{"formula": "the gas-phase dissociation WOCl2⁺ → WOCl + Cl⁺", "xc": "ωB97M-V//ωB97X-D3(BJ)", "remark": "not checked against measurements", "dissociation energy (T = 0 K) [eV]": 8.88}
{"formula": "bond cleavage in isolated MoO(NH2)⁻ giving MoO⁻ + NH2", "xc": "ωB97M-V//ωB97X-D3(BJ)", "remark": "not checked against measurements; a ground state's spin is unsure", "dissociation energy (T = 0 K) [eV]": 3.77}
{"formula": "gas-phase dissociation SiMe3(Me-amd)⁺ → SiMe3 + Me-amd⁺ (rearranged)", "case": "Me-amd: N,N'-dimethylacetamidinato", "xc": "ωB97M-V//ωB97X-D3(BJ)", "remark": "not checked against measurements", "dissociation energy (T = 0 K) [eV]": 4.94}
{"formula": "gas-phase dissociation V(NMe2)4⁻ → V(NMe2)3 + NMe2⁻", "xc": "ωB97M-V//ωB97X-D3(BJ)", "remark": "not checked against measurements", "dissociation energy (T = 0 K) [eV]": 3.14}
{"formula": "gas-phase dissociation C(OH)2⁻ (in loosely held pieces) → C(OH) + OH⁻", "xc": "ωB97M-V//ωB97X-D3(BJ)", "remark": "not checked against measurements", "dissociation energy (T = 0 K) [eV]": 4.41}
{"formula": "the gas-phase dissociation AsH2(SMe)⁻ → AsH(SMe)⁻ + H", "xc": "ωB97M-V//ωB97X-D3(BJ)", "remark": "not checked against measurements", "dissociation energy (T = 0 K) [eV]": 1.56}
{"formula": "reaction SnBr3I⁺(g) → SnBr2I(g) + Br⁺(g)", "xc": "ωB97M-V//ωB97X-D3(BJ)", "remark": "not checked against measurements", "dissociation energy (T = 0 K) [eV]": 4.80}
{"formula": "the gas-phase dissociation GeF(NH2)3⁺ → GeF(NH2)2 + NH2⁺", "xc": "ωB97M-V//ωB97X-D3(BJ)", "remark": "not checked against measurements", "dissociation energy (T = 0 K) [eV]": 5.71}
{"formula": "the gas-phase dissociation GeH3(OSiMe3)⁺ → GeH2(OSiMe3)⁺ + H", "xc": "ωB97M-V//ωB97X-D3(BJ)", "remark": "not checked against measurements", "dissociation energy (T = 0 K) [eV]": 1.43}
{"formula": "gas-phase dissociation MoCl(PMe3)⁺ → Mo(PMe3) + Cl⁺", "xc": "ωB97M-V//ωB97X-D3(BJ)", "remark": "not checked against measurements; a ground state's spin is unsure", "dissociation energy (T = 0 K) [eV]": 11.62}
{"formula": "gas-phase dissociation TeMe(SH)⁺ → Te(SH) + CH3⁺", "xc": "ωB97M-V//ωB97X-D3(BJ)", "remark": "not checked against measurements", "dissociation energy (T = 0 K) [eV]": 3.95}
{"formula": "gas-phase dissociation CoCp(CO)(N2)⁺ → CoCp(N2)⁺ + CO", "xc": "ωB97M-V//ωB97X-D3(BJ)", "remark": "not checked against measurements; far from the other functionals; the double hybrid and the other functionals disagree", "dissociation energy (T = 0 K) [eV]": 1.21}
{"formula": "the gas-phase dissociation ReO2F⁺ → ReO2 + F⁺", "xc": "ωB97M-V//ωB97X-D3(BJ)", "remark": "not checked against measurements", "dissociation energy (T = 0 K) [eV]": 13.20}
{"formula": "reaction SeHCl⁺(g) → SeH⁺(g) + Cl(g)", "xc": "ωB97M-V//ωB97X-D3(BJ)", "remark": "not checked against measurements", "dissociation energy (T = 0 K) [eV]": 2.83}
{"formula": "InHBr⁻ + H dissociation channel of isolated InH2Br⁻", "xc": "ωB97M-V//ωB97X-D3(BJ)", "remark": "not checked against measurements", "dissociation energy (T = 0 K) [eV]": 1.79}
{"formula": "the gas-phase dissociation BCl(OH)2⁺ → B(OH)2 + Cl⁺", "xc": "ωB97M-V//ωB97X-D3(BJ)", "remark": "not checked against measurements", "dissociation energy (T = 0 K) [eV]": 6.90}
{"formula": "TiF2⁻ + Cl dissociation channel of isolated TiF2Cl⁻", "xc": "ωB97M-V//ωB97X-D3(BJ)", "remark": "not checked against measurements; a ground state's spin is unsure", "dissociation energy (T = 0 K) [eV]": 5.13}
{"formula": "reaction SiF2(NH2)⁺(g) → SiF(NH2)⁺(g) + F(g)", "xc": "ωB97M-V//ωB97X-D3(BJ)", "remark": "not checked against measurements", "dissociation energy (T = 0 K) [eV]": 6.28}
{"formula": "OsF2⁻ + F dissociation channel of isolated OsF3⁻", "xc": "ωB97M-V//ωB97X-D3(BJ)", "remark": "not checked against measurements", "dissociation energy (T = 0 K) [eV]": 4.01}
{"formula": "reaction CoH(CO)⁺(g) → Co(CO)(g) + H⁺(g)", "xc": "ωB97M-V//ωB97X-D3(BJ)", "remark": "not checked against measurements; a ground state's spin is unsure; spin-contaminated", "dissociation energy (T = 0 K) [eV]": 8.39}
{"formula": "formation of the OH⁻ fragment ion from gas-phase WCl(OH)⁻ by neutral loss of WCl", "xc": "ωB97M-V//ωB97X-D3(BJ)", "remark": "not checked against measurements", "dissociation energy (T = 0 K) [eV]": 4.72}
{"formula": "gas-phase dissociation W(OMe)2⁺ → W(OMe)⁺ + OCH3", "xc": "ωB97M-V//ωB97X-D3(BJ)", "remark": "not checked against measurements", "dissociation energy (T = 0 K) [eV]": 5.59}
{"formula": "the gas-phase dissociation Sn(nBu)Cl3⁺ → SnCl3⁺ + nBu", "xc": "ωB97M-V//ωB97X-D3(BJ)", "remark": "not checked against measurements", "dissociation energy (T = 0 K) [eV]": 1.78}
{"formula": "gas-phase dissociation Fe(iPr-amd)⁻ → Fe⁻ + iPr-amd", "case": "iPr-amd: N,N'-diisopropylacetamidinato", "xc": "ωB97M-V//ωB97X-D3(BJ)", "remark": "not checked against measurements", "dissociation energy (T = 0 K) [eV]": 3.11}